First-principles data

Compound; Functional; Remark; Activation energy (Ea) relative to the adsorbed reactant state [eV]
the reaction CH3NC* → CH2NC* + H* on Ni-terminated δ-Ni2Si(100) (axes b < a < c); r²SCAN+rVV10//rev-vdW-DF2; the same calculation in rev-vdW-DF2 missed its lab check; 1.02